monoclinic Ag3NbS2TeSe (No. 8) ((001) biaxial strain, ε = +1%) was studied in HSE06, where its theoretical VBM–CBM gap equals 2.07 eV.